First-principles data

Ca2MnBr6 (C2/m) | DFT-HSE06 | maximum magnitude of the atomic-sphere moment μ(Mn): 4.58 Bohr magnetons
V₄GeC₂P (P6̄m2, #187) | DFT-r2SCAN | real permittivity ε′ at 633 nm: -0.37 | imaginary part of the dielectric constant at a wavelength of 633 nm: 18